Simulation summary

r2SCAN meta-GGA predicts that orthorhombic OsHfSi [No. 46] has a volume of 15.6 Å³/atom.